Computed values

W on Ga's site near the interface of amorphous Al2O3 on β-Ga2O3(-201) (2.3 Å on the β-Ga₂O₃ side of interface 1) was studied in TASK (remark: one site in one model), where its (+3/+2) trap energy level above the β-Ga₂O₃ valence band (E_T − E_V) equals 2.02 eV, its (+2/+1) trap energy level above the β-Ga₂O₃ valence band (E_T − E_V) equals 2.17 eV and its (+1/0) trap energy level above the β-Ga₂O₃ valence band (E_T − E_V) equals 3.37 eV.